DFT results

## fergusonite YNbO4 [C2/c], -2.25% biaxial strain in the (010) plane, other dimensions held
TASK results
calculated electronic band gap: 4.6 eV
measured: unstrained YNbO4 (C2/c): optical gap = 4.4 eV (luminescence excitation spectrum)